DFT results

Q: What does DFT (r2SCAN) give for CdZnS₂ (No. 122) (no spin)?
A: The E_form is -0.89 eV per atom.

Task: estimate the DFT (r2SCAN) result for SeIBr₂ (No. 44).
Answer: E_form 0.00 eV per atom

Task: estimate the DFT (r2SCAN) result for NiRhIr₆ (No. 225).
Answer: E_form 0.02 eV per atom

Q: What does DFT (r2SCAN) give for PaSi3 (Pm-3m)?
A: The E_form is -0.34 eV per atom.